Relaxed structures from a DFT study of the etch step (*Si)(*SiH)2Si• + CH3Cl(g) → (*Si)(*SiH)2SiCl + CH3(g) (the dangling bond taking Cl from CH3Cl) on Si(110), with one H on each top Si atom

They can include metastable forms, forms that only their symmetry keeps from distorting, and reference structures, such as a clean host or a free molecule. Many lattices were held, and may come from another functional. Learned potentials proposed many of the starting structures, and made any amorphous part.

A slab (1 C, 1 Cl, 26 H and 60 Si atoms, net moment 1 μB), relaxed in r2SCAN+rVV10 with the first 24 atoms held:
88
Lattice="11.531 0 0 0 10.8715 0 0 0 27.5" pbc="T T F"
H 0 0.874 6
H 3.844 0.874 6
H 7.687 0.874 6
H 1.922 3.203 6
H 5.766 3.203 6
H 9.609 3.203 6
H 0 6.309 6
H 3.844 6.309 6
H 7.687 6.309 6
H 1.922 8.639 6
H 5.766 8.639 6
H 9.609 8.639 6
Si 0 0 7.214
Si 3.844 0 7.214
Si 7.687 0 7.214
Si 1.922 4.077 7.214
Si 5.766 4.077 7.214
Si 9.609 4.077 7.214
Si 0 5.436 7.214
Si 3.844 5.436 7.214
Si 7.687 5.436 7.214
Si 1.922 9.513 7.214
Si 5.766 9.513 7.214
Si 9.609 9.513 7.214
Si 0 1.363 9.123
Si 3.845 1.36 9.125
Si 7.686 1.361 9.124
Si 1.924 2.719 9.126
Si 5.765 2.719 9.123
Si 9.608 2.719 9.126
Si 0 6.796 9.125
Si 3.845 6.794 9.129
Si 7.686 6.794 9.129
Si 1.923 8.153 9.126
Si 5.766 8.154 9.128
Si 9.609 8.153 9.125
Si 0 0.005 11.039
Si 3.845 0.002 11.043
Si 7.686 0.001 11.041
Si 1.923 4.08 11.043
Si 5.765 4.073 11.043
Si 9.608 4.08 11.043
Si 0 5.436 11.04
Si 3.847 5.436 11.05
Si 7.684 5.436 11.05
Si 1.921 9.518 11.039
Si 5.766 9.512 11.049
Si 9.61 9.518 11.038
Si 0 1.364 12.957
Si 3.842 1.361 12.962
Si 7.69 1.361 12.959
Si 1.922 2.722 12.961
Si 5.765 2.714 12.968
Si 9.609 2.723 12.961
Si 0 6.798 12.954
Si 3.84 6.798 12.967
Si 7.691 6.798 12.967
Si 1.919 8.157 12.953
Si 5.766 8.153 12.973
Si 9.612 8.157 12.951
Si 5.766 4.123 14.822
Si 1.917 4.087 14.873
Si 9.613 4.087 14.873
Si 0 5.433 14.864
Si 3.84 5.425 14.88
Si 7.691 5.426 14.881
Si 1.918 9.521 14.861
Si 5.766 9.533 14.877
Si 9.613 9.52 14.859
Si 0 10.866 14.863
Si 3.836 10.866 14.87
Si 7.696 10.866 14.866
H 3.818 0.871 16.08
H 7.718 0.876 16.073
H 11.529 0.866 16.078
H 1.907 3.216 16.086
H 9.624 3.217 16.087
H 0 6.308 16.076
H 3.849 6.304 16.089
H 7.681 6.303 16.09
H 1.911 8.647 16.075
H 9.619 8.646 16.071
H 5.767 8.665 16.095
H 6.578 10.781 18.042
Cl 5.774 2.131 18.05
H 4.819 10.863 18.355
C 5.789 0.429 18.583
H 5.979 0.406 19.653

A slab (1 C, 1 Cl, 26 H and 60 Si atoms, net moment 1 μB), relaxed in r2SCAN+rVV10 with the first 24 atoms held:
88
Lattice="11.531 0 0 0 10.8715 0 0 0 27.5" pbc="T T F"
H 0 0.874 6
H 3.844 0.874 6
H 7.687 0.874 6
H 1.922 3.203 6
H 5.766 3.203 6
H 9.609 3.203 6
H 0 6.309 6
H 3.844 6.309 6
H 7.687 6.309 6
H 1.922 8.639 6
H 5.766 8.639 6
H 9.609 8.639 6
Si 0 0 7.214
Si 3.844 0 7.214
Si 7.687 0 7.214
Si 1.922 4.077 7.214
Si 5.766 4.077 7.214
Si 9.609 4.077 7.214
Si 0 5.436 7.214
Si 3.844 5.436 7.214
Si 7.687 5.436 7.214
Si 1.922 9.513 7.214
Si 5.766 9.513 7.214
Si 9.609 9.513 7.214
Si 0.001 1.361 9.124
Si 3.845 1.359 9.126
Si 7.688 1.358 9.128
Si 1.923 2.716 9.125
Si 5.766 2.716 9.126
Si 9.609 2.716 9.125
Si 0.001 6.795 9.125
Si 3.846 6.796 9.125
Si 7.687 6.796 9.125
Si 1.923 8.153 9.125
Si 5.767 8.155 9.127
Si 9.61 8.153 9.125
Si 0.001 0.003 11.041
Si 3.846 0.002 11.045
Si 1.924 4.074 11.043
Si 5.767 4.076 11.047
Si 9.609 4.074 11.042
Si 0.001 5.428 11.038
Si 3.845 5.433 11.04
Si 7.688 5.433 11.04
Si 1.922 9.517 11.038
Si 5.767 9.517 11.044
Si 9.612 9.516 11.039
Si 7.688 0.003 11.05
Si 3.845 6.805 12.946
Si 7.689 6.804 12.947
Si 1.916 8.149 12.947
Si 9.618 8.148 12.947
Si 0.002 1.358 12.963
Si 3.842 1.355 12.969
Si 7.693 1.354 12.979
Si 1.923 2.717 12.963
Si 5.768 2.71 12.97
Si 9.611 2.717 12.963
Si 0.002 6.784 12.952
Si 5.767 8.163 12.964
Si 5.767 4.133 14.842
Si 1.927 4.083 14.872
Si 9.613 4.087 14.87
Si 0.005 5.426 14.869
Si 3.833 5.448 14.857
Si 7.704 5.446 14.86
Si 1.918 9.504 14.856
Si 5.763 9.525 14.88
Si 9.617 9.501 14.858
Si 7.701 10.845 14.883
Si 0.001 10.85 14.864
Si 3.829 10.851 14.872
H 0.002 0.845 16.082
H 3.782 0.84 16.087
H 7.747 0.825 16.107
H 1.943 3.215 16.089
H 9.614 3.219 16.085
H 0.005 6.304 16.078
H 3.851 6.308 16.079
H 7.685 6.309 16.079
H 1.917 8.632 16.071
H 5.759 8.638 16.083
H 9.63 8.621 16.067
Cl 5.756 3 16.598
H 5.57 10.296 18.06
C 5.096 0.147 18.708
H 4.018 0.225 18.735
H 5.7 0.793 19.329

A slab (1 C, 1 Cl, 26 H and 60 Si atoms, net moment 1 μB), relaxed in r2SCAN+rVV10 with the first 24 atoms held:
88
Lattice="11.531 0 0 0 10.8715 0 0 0 27.5" pbc="T T F"
H 0 0.874 6
H 3.844 0.874 6
H 7.687 0.874 6
H 1.922 3.203 6
H 5.766 3.203 6
H 9.609 3.203 6
H 0 6.309 6
H 3.844 6.309 6
H 7.687 6.309 6
H 1.922 8.639 6
H 5.766 8.639 6
H 9.609 8.639 6
Si 0 0 7.214
Si 3.844 0 7.214
Si 7.687 0 7.214
Si 1.922 4.077 7.214
Si 5.766 4.077 7.214
Si 9.609 4.077 7.214
Si 0 5.436 7.214
Si 3.844 5.436 7.214
Si 7.687 5.436 7.214
Si 1.922 9.513 7.214
Si 5.766 9.513 7.214
Si 9.609 9.513 7.214
Si 0 1.362 9.124
Si 3.844 1.36 9.125
Si 7.687 1.36 9.125
Si 1.922 2.718 9.126
Si 5.765 2.716 9.121
Si 9.609 2.718 9.127
Si 0 6.796 9.125
Si 3.843 6.795 9.127
Si 7.687 6.795 9.128
Si 1.921 8.153 9.126
Si 5.765 8.153 9.127
Si 9.609 8.153 9.126
Si 0 0.003 11.041
Si 3.843 0 11.042
Si 1.921 4.079 11.042
Si 5.764 4.077 11.036
Si 9.609 4.08 11.043
Si 0.001 5.437 11.043
Si 3.843 5.436 11.047
Si 7.686 5.435 11.047
Si 1.92 9.516 11.041
Si 5.764 9.511 11.046
Si 9.61 9.516 11.04
Si 7.687 10.87 11.04
Si 0.001 1.362 12.96
Si 3.841 1.361 12.959
Si 7.69 1.36 12.955
Si 1.921 2.722 12.961
Si 5.766 2.712 12.954
Si 9.61 2.719 12.959
Si 0.001 6.799 12.959
Si 3.837 6.797 12.965
Si 7.689 6.8 12.963
Si 1.919 8.161 12.96
Si 5.762 8.151 12.969
Si 9.612 8.156 12.957
Si 5.762 4.125 14.8
Si 3.843 0.001 14.872
Si 1.917 4.083 14.874
Si 9.611 4.086 14.868
Si 0 5.43 14.866
Si 3.838 5.425 14.879
Si 7.688 5.424 14.875
Si 1.923 9.528 14.872
Si 5.764 9.528 14.872
Si 9.613 9.521 14.866
Si 0 10.867 14.87
Si 7.691 10.861 14.86
H 3.845 0.884 16.079
H 7.701 0.865 16.072
H 11.525 0.868 16.084
H 1.904 3.207 16.083
H 9.614 3.213 16.082
H 3.857 6.298 16.09
H 7.674 6.292 16.092
H 11.527 6.302 16.081
H 1.923 8.654 16.085
H 5.767 8.663 16.092
H 9.608 8.651 16.081
H 6.489 2.561 17.354
Cl 4.429 3.407 18.139
C 5.881 2.376 18.238
H 5.561 1.336 18.266
H 6.425 2.637 19.143

A slab (1 C, 1 Cl, 26 H and 60 Si atoms, net moment 1 μB), relaxed in r2SCAN+rVV10 with the first 24 atoms held:
88
Lattice="11.531 0 0 0 10.8715 0 0 0 27.5" pbc="T T F"
H 0 0.874 6
H 3.844 0.874 6
H 7.687 0.874 6
H 1.922 3.203 6
H 5.766 3.203 6
H 9.609 3.203 6
H 0 6.309 6
H 3.844 6.309 6
H 7.687 6.309 6
H 1.922 8.639 6
H 5.766 8.639 6
H 9.609 8.639 6
Si 0 0 7.214
Si 3.844 0 7.214
Si 7.687 0 7.214
Si 1.922 4.077 7.214
Si 5.766 4.077 7.214
Si 9.609 4.077 7.214
Si 0 5.436 7.214
Si 3.844 5.436 7.214
Si 7.687 5.436 7.214
Si 1.922 9.513 7.214
Si 5.766 9.513 7.214
Si 9.609 9.513 7.214
Si 0 1.362 9.124
Si 3.845 1.36 9.125
Si 7.686 1.36 9.125
Si 1.922 2.718 9.126
Si 5.766 2.718 9.12
Si 9.608 2.718 9.127
Si 0 6.796 9.125
Si 3.844 6.794 9.129
Si 7.687 6.794 9.129
Si 1.922 8.153 9.126
Si 5.766 8.153 9.127
Si 9.609 8.153 9.126
Si -0.001 0.004 11.04
Si 3.845 0 11.043
Si 7.686 0 11.044
Si 1.922 4.08 11.042
Si 5.766 4.075 11.037
Si 9.608 4.079 11.044
Si -0.001 5.437 11.043
Si 3.845 5.435 11.049
Si 7.686 5.435 11.049
Si 1.92 9.518 11.039
Si 5.766 9.51 11.048
Si 9.61 9.517 11.04
Si 3.844 1.361 12.959
Si 7.688 1.359 12.962
Si 11.53 1.362 12.96
Si 1.921 2.717 12.957
Si 5.766 2.715 12.96
Si 9.608 2.72 12.963
Si -0.001 6.801 12.958
Si 3.839 6.798 12.965
Si 7.692 6.796 12.967
Si 5.766 8.149 12.97
Si 1.919 8.16 12.956
Si 9.61 8.161 12.958
Si 5.767 4.125 14.814
Si 1.917 4.086 14.863
Si 9.61 4.086 14.873
Si 3.839 5.426 14.878
Si 7.691 5.429 14.885
Si 11.529 5.431 14.864
Si 1.921 9.524 14.867
Si 5.766 9.521 14.875
Si 9.609 9.525 14.87
Si 0 10.866 14.869
Si 3.844 10.863 14.866
Si 7.686 10.866 14.873
H 0.004 0.868 16.083
H 3.843 0.869 16.079
H 7.682 0.87 16.086
H 1.904 3.209 16.075
H 9.623 3.213 16.086
H 0.004 6.302 16.079
H 3.84 6.295 16.094
H 7.686 6.306 16.093
H 1.923 8.649 16.079
H 9.613 8.649 16.082
H 5.761 8.652 16.091
H 4.285 3.216 17.478
H 3.435 4.552 18.31
C 4.273 3.859 18.357
Cl 5.784 4.807 18.372
H 4.231 3.265 19.267

A slab (1 C, 1 Cl, 26 H and 60 Si atoms, net moment 1 μB), relaxed in r2SCAN+rVV10 with the first 24 atoms held:
88
Lattice="11.531 0 0 0 10.8715 0 0 0 27.5" pbc="T T F"
H 0 0.874 6
H 3.844 0.874 6
H 7.687 0.874 6
H 1.922 3.203 6
H 5.766 3.203 6
H 9.609 3.203 6
H 0 6.309 6
H 3.844 6.309 6
H 7.687 6.309 6
H 1.922 8.639 6
H 5.766 8.639 6
H 9.609 8.639 6
Si 0 0 7.214
Si 3.844 0 7.214
Si 7.687 0 7.214
Si 1.922 4.077 7.214
Si 5.766 4.077 7.214
Si 9.609 4.077 7.214
Si 0 5.436 7.214
Si 3.844 5.436 7.214
Si 7.687 5.436 7.214
Si 1.922 9.513 7.214
Si 5.766 9.513 7.214
Si 9.609 9.513 7.214
Si 0.001 1.362 9.124
Si 3.846 1.36 9.125
Si 7.687 1.36 9.125
Si 1.924 2.719 9.127
Si 5.766 2.718 9.12
Si 9.609 2.719 9.127
Si 0.001 6.795 9.125
Si 3.845 6.794 9.129
Si 7.688 6.794 9.129
Si 1.923 8.152 9.126
Si 5.766 8.153 9.127
Si 9.61 8.152 9.126
Si 0.002 0.004 11.04
Si 3.845 -0.001 11.042
Si 1.924 4.08 11.043
Si 5.766 4.076 11.036
Si 9.61 4.08 11.044
Si 0.002 5.438 11.044
Si 1.922 9.516 11.04
Si 5.766 9.51 11.048
Si 9.613 9.517 11.038
Si 7.688 10.87 11.042
Si 3.847 5.437 11.051
Si 7.686 5.436 11.05
Si 0.004 1.363 12.958
Si 3.844 1.359 12.958
Si 7.69 1.359 12.957
Si 1.925 2.722 12.96
Si 5.768 2.711 12.954
Si 9.611 2.719 12.96
Si 0.003 6.801 12.959
Si 3.841 6.791 12.974
Si 7.693 6.801 12.966
Si 5.764 8.15 12.972
Si 1.925 8.159 12.959
Si 9.614 8.16 12.956
Si 5.769 4.11 14.81
Si 3.844 0.001 14.872
Si 1.92 4.079 14.877
Si 9.617 4.085 14.87
Si 0.005 5.43 14.865
Si 3.845 5.414 14.891
Si 7.691 5.419 14.874
Si 1.925 9.526 14.868
Si 5.765 9.528 14.873
Si 9.612 9.527 14.866
Si 0.003 10.867 14.867
Si 7.689 10.868 14.869
H 0 0.869 16.08
H 3.844 0.881 16.081
H 7.692 0.874 16.08
H 1.891 3.195 16.08
H 9.624 3.212 16.084
H 0.004 6.299 16.082
H 3.868 6.29 16.099
H 7.675 6.282 16.096
H 1.922 8.652 16.081
H 5.768 8.66 16.091
H 9.613 8.652 16.079
H 6.431 3.694 18.073
H 5.765 5.352 18.116
Cl 4.074 3.702 18.206
C 5.701 4.352 18.54
H 5.841 4.382 19.618

A slab (1 C, 1 Cl, 26 H and 60 Si atoms, net moment 1 μB), relaxed in r2SCAN+rVV10 with the first 24 atoms held:
88
Lattice="11.531 0 0 0 10.8715 0 0 0 27.5" pbc="T T F"
H 0 0.874 6
H 3.844 0.874 6
H 7.687 0.874 6
H 1.922 3.203 6
H 5.766 3.203 6
H 9.609 3.203 6
H 0 6.309 6
H 3.844 6.309 6
H 7.687 6.309 6
H 1.922 8.639 6
H 5.766 8.639 6
H 9.609 8.639 6
Si 0 0 7.214
Si 3.844 0 7.214
Si 7.687 0 7.214
Si 1.922 4.077 7.214
Si 5.766 4.077 7.214
Si 9.609 4.077 7.214
Si 0 5.436 7.214
Si 3.844 5.436 7.214
Si 7.687 5.436 7.214
Si 1.922 9.513 7.214
Si 5.766 9.513 7.214
Si 9.609 9.513 7.214
Si 0 1.363 9.124
Si 3.844 1.36 9.124
Si 7.687 1.36 9.125
Si 1.923 2.719 9.126
Si 5.766 2.716 9.12
Si 9.608 2.718 9.126
Si 0 6.796 9.125
Si 3.844 6.795 9.128
Si 7.687 6.795 9.128
Si 1.922 8.153 9.126
Si 5.766 8.153 9.127
Si 9.609 8.153 9.126
Si 0 0.005 11.04
Si 3.844 0.001 11.042
Si 7.687 0.001 11.043
Si 1.921 4.079 11.043
Si 5.765 4.076 11.036
Si 9.608 4.078 11.043
Si 3.844 5.435 11.047
Si 7.685 5.435 11.047
Si 11.53 5.435 11.041
Si 1.92 9.518 11.038
Si 5.766 9.513 11.047
Si 9.611 9.518 11.039
Si 0 1.362 12.96
Si 3.842 1.36 12.96
Si 7.689 1.359 12.962
Si 1.922 2.72 12.961
Si 5.766 2.713 12.957
Si 9.609 2.72 12.961
Si 3.839 6.801 12.961
Si 7.692 6.803 12.959
Si 11.53 6.796 12.957
Si 1.916 8.156 12.952
Si 5.765 8.154 12.969
Si 9.613 8.159 12.955
Si 5.768 4.141 14.79
Si 1.921 4.084 14.872
Si 9.612 4.086 14.871
Si 0.001 5.429 14.866
Si 3.839 5.43 14.874
Si 7.695 5.432 14.872
Si 1.918 9.518 14.861
Si 5.764 9.529 14.874
Si 9.608 9.522 14.865
Si 3.836 10.862 14.865
Si 7.689 10.867 14.873
Si 11.53 10.863 14.866
H 0.001 0.862 16.082
H 3.815 0.863 16.077
H 7.698 0.868 16.086
H 1.917 3.213 16.086
H 9.613 3.215 16.086
H 0 6.302 16.079
H 3.853 6.299 16.089
H 7.681 6.301 16.087
H 1.92 8.646 16.076
H 9.612 8.648 16.078
H 5.762 8.66 16.091
Cl 5.559 2.6 17.737
H 4.859 0.453 18.437
C 5.232 1.333 18.957
H 6.163 1.109 19.473
H 4.487 1.713 19.652
